Simulation summary

1. hexagonal Ti3Sn, substitutional As impurity at the Sn site (As_Sn), 1 in 6: r²SCAN near-Fermi-level density of states (DOS, window half-width ≈ 0.4 eV) 1.093 states/eV per atom